DFT results

NbMoS4 (P-6m2) / rev-vdW-DF2 / formation energy from the elements -1.03 eV atom⁻¹
RbLiTe (P4/nmm) / r2SCAN meta-GGA / formation energy from the elements -1.25 eV atom⁻¹
TaLaO₄ (P2/c, monoclinic) / r²SCAN+rVV10 / formation energy from the elements -3.57 eV atom⁻¹
Ta₁₅Li₁₆PO₄₈ (Cm, monoclinic) / r²SCANh / formation energy from the elements -2.78 eV atom⁻¹